Calculated properties

Compound & Space group & Functional & Result \\
\hline
NbMo2 & Cmcm & DFT (PBEsol) & Debye characteristic temperature from elastic data 430.5 K \\
VZr$_{2}$CN$_{2}$ & Imm2 & PET-OMAD-S (machine-learned potential) & formation enthalpy -1.35 eV per atom \\